[r²SCAN ΔSCF on r²SCAN+rVV10 geometries] am-Al₂O₃ with a surface F concentration of 7.2 at./nm², surface Al atom (bonded to F and 4 O, and to N of the adsorbate; 1.7 Å below the adsorbate-free surface's top heavy atom) beside intact adsorbed SiMe2(NMe2)2, adsorbed at a surface density of 0.90 × 10¹⁴ per cm² (remark: its lab check passed, but had no case like this; one small patch, and a learned potential made the glass; the surface is metastable, as it has a lower form): Al 2p3/2 CLS relative to the substrate component = 0.59 eV, Al 2p3/2 core-level shift excluding final-state screening, relative to the same line of the substrate = 0.67 eV, final-state (screening) contribution to the Al 2p3/2 binding energy shift from the substrate line = -0.08 eV
[r²SCAN ΔSCF on r²SCAN+rVV10 geometries] clean AlN(101̄0) surface, surface Al atom (bonded to 3 N, and to O of the adsorbate; level with the adsorbate-free surface's top heavy atom; Al-N 1.78 to 1.92 Å, Al-adsorbate O 1.82 Å) beside intact adsorbed W(CO)6, adsorbed at a surface density of 1.08 × 10¹⁴ per cm² (remark: its lab check passed, but had no case like this; at best metastable, as a reacted form is lower; a bond of the surface opens): Al 2p3/2 CLS relative to the substrate component = 0.06 eV, Al 2p3/2 core-level shift excluding final-state screening, relative to the same line of the substrate = -0.11 eV, final-state (screening) contribution to the Al 2p3/2 binding energy shift from the substrate line = 0.17 eV